DFT-HSE06 predicts that ZrAl<sub>2</sub>PbSe<sub>6</sub> [No. 121] has a calculated band gap of 0.43 eV. HSE06@PBE gives AlB<sub>3</sub>Sb<sub>4</sub> [No. 38] (remark: doubtful: the step to a band edge, which was taken from another method's bands, may not hold here) a calculated band gap of 0.39 eV. PBE0 gives SnSiO4 [Pnc2] (+2.25% shear strain between [001] and [010]) a calculated band gap of 4.54 eV. r²SCAN+D4 gives BiAgLi<sub>2</sub> [No. 216] (+1.5% uniaxial strain along [001]) a calculated band gap of 0.00 eV. DFT-PBEsol gives Gd<sub>2</sub>SeO [No. 166] a calculated band gap of 0.00 eV. DFT-r2SCAN predicts that Ti<sub>2</sub>ZrN<sub>3</sub> [No. 71] (-0.5% biaxial strain in the (001) plane) has a calculated band gap of 0.00 eV. GW (G0W0@PBE) predicts that ordered Ge<sub>0.5</sub>Si<sub>0.5</sub>O<sub>2</sub> [No. 82] has a calculated band gap of 7.70 eV. DFT-PBE predicts that GaN has a calculated band gap of 1.71 eV. Experiment gives it a band gap of 3.4 eV (bulk). DFT-PBEsol predicts that AlGa<sub>3</sub>In<sub>4</sub>N<sub>8</sub> [No. 156] (-1.5% biaxial strain in the (11-20) plane) has a calculated band gap of 0.00 eV. DFT (LDA) predicts that ReSnS<sub>3</sub>Se [No. 156] has a calculated band gap of 0.00 eV. DFT-PBE predicts that CoAuAs2S2 [P21] has a calculated band gap of 0.00 eV. DFT-r2SCAN predicts that ZrCrAgS<sub>4</sub> [No. 10] (on the lattice of AgCrZrSe4) has a calculated band gap of 1.20 eV.